cubic diamond (carbon), Na on a lattice site, 1×10^20 uncharged defects per cm³, each with 3 unpaired electrons
functional: r2SCAN + T-matrix and Boltzmann transport
remark: this method missed its lab check; leaves out scattering by the defect's spin or reorientation; rough, as a distortion around the defect is nearly unstable
κ_lat at room temperature with the defects modeled as pure mass disorder: 1290 W/(m K)
phonon thermal conductivity at room temperature with defect-induced force-constant changes but no mass difference: 576 W/(m K)

amorphous HfO2 with 6.7 OH per nm², reaction MoF6 → MoF5* + F* (with one of the surface's O pulled off it and onto the Mo in the product's settled form), 1.19 nm² cell
functional: optB88-vdW//r2SCAN+rVV10
remark: not checked against measurements; one patch of a glass that a learned potential made; other bonds change too
reaction energy with the products still adsorbed and the surface annealed, referenced to the separated reactants: -2.93 eV

HfO2 on SiO2/Si(001), O atom (bonded to 2 Si at 1.59 to 1.65 Å with an angle of 157°; 2.5 Å from the defect's centre; at the Si/SiO2 interface at the channel's upper face) at interstitial H (charge +1; 0.7 Å into the Si from the Si/SiO2 interface at the channel's upper face) in a stack
functional: r2SCAN ΔSCF on HSE06 geometries
remark: atoms' shifts narrowly missed their lab check; one small model of the interface
change in the same atom's O 1s binding energy on introducing the defect: 0.79 eV

α-cristobalite SiO2(101) with 4.9 single silanols per nm², surface Si atom (bonded to 3 O, and to O of the adsorbate; 1.9 Å below the adsorbate-free surface's top heavy atom) beside reacted butanal (turned into C4H9O2 (with OH from the slab, on Si)), coverage 0.61 per nm²
functional: r2SCAN on r2SCAN+rVV10 geometries
remark: other products may be lower
Bader atomic charge q(Si) in the electronic ground state: 3.23 e
net Bader charge of the core-ionized silicon atom, core-hole charge included: 3.50 e